[DFT (r2SCAN)] amorphous indium zinc oxide with an atomic In:Zn ratio of 1:1, In atom (neighbours O at 2.12, 2.25, 2.26, 2.30 and 2.33 Å; H at 1.79 Å; nearest metal In at 3.15 Å; 1.79 Å from the defect) at interstitial H (charge -1; as H on metal; nearest metals In at 1.8 Å, Zn at 2.6 Å, In at 3.1 Å, Zn at 3.1 Å and Zn at 3.1 Å) (remark: such values missed their lab check, which had only other elements; a learned potential made the glass; usually not the lowest form at this charge): ¹¹⁵In C_Q = 326 MHz, electric-field-gradient (EFG) asymmetry η = 0.70
[HISS] interstitial H defect near the a-SiO2/β-Ga2O3 interface with (010) orientation, 5.3 Å into the β-Ga2O3 from interface 2, bonded to 1 O at charge +1, bonded to 1 O at charge -1, Fermi level at the VBM of β-Ga2O3, against H2 molecules (remark: one site in one model; the H stays a proton, with its electrons on the stack's own atoms; not checked against measurements): formation energy (q = -1) = 6.13 eV